{"formula": "an O vacancy with added N near the interface of orthorhombic Hf0.5Zr0.5O2(100) on amorphous SiO2", "case": "0.7 Å into the orthorhombic Hf0.5Zr0.5O2 from interface 1", "xc": "r²SCAN", "remark": "one site in one model; the defect moves or rebonds away from this site; includes a wider rearrangement of the stack; the same calculation in HSE06 missed its lab check", "(+3/+1) charge transition level above the VBM of orthorhombic Hf0.5Zr0.5O2 [eV]": 1.59}
{"formula": "interstitial O near the orthorhombic Hf0.5Zr0.5O2(100)/amorphous Al2O3 interface", "case": "0.6 Å into the orthorhombic Hf0.5Zr0.5O2 from interface 1, bonded to 1 Al + 1 Hf + 1 O + 1 Zr at charge +2, bonded to 1 Al + 1 Hf + 1 Zr at charge -2", "xc": "r²SCAN", "remark": "one site in one model; a metastable level in HSE06; the same calculation in HSE06 missed its lab check", "(+1/0) charge transition level above the VBM of orthorhombic Hf0.5Zr0.5O2 [eV]": 0.45}